DFT results

compound	symmetry	method	result
NiRuSbO6	P-31c	r²SCAN+U	rms displacement of O along c at 298 K 0.075 Å; rms displacement of O perpendicular to c at 298 K 0.071 Å
La3WO6(BO3)	P63	r2SCAN	rms displacement of O along c at 298 K 0.098 Å; rms displacement of O perpendicular to c at 298 K 0.105 Å
ZrHf₂Mg₃N₆	C2/m	r2SCAN	root-mean-square displacement of zirconium atoms along a at 298 K 0.052 Å; rms displacement u_rms of Zr along [010] at T = 298 K 0.052 Å; rms displacement of Zr along c at 298 K 0.061 Å; root-mean-square displacement of nitrogen atoms along a at 298 K 0.061 Å; rms displacement u_rms of N along [010] at T = 298 K 0.061 Å; rms displacement of N along c at 298 K 0.062 Å
PtGe₂Te₂S₂	C2/m	r²SCAN+rVV10	root-mean-square displacement of tellurium atoms along a at 298 K 0.085 Å; rms displacement u_rms of Te along [010] at T = 298 K 0.076 Å; rms displacement of Te along c at 298 K 0.093 Å; root-mean-square displacement of sulfur atoms along a at 298 K 0.128 Å; rms displacement u_rms of S along [010] at T = 298 K 0.088 Å; rms displacement of S along c at 298 K 0.123 Å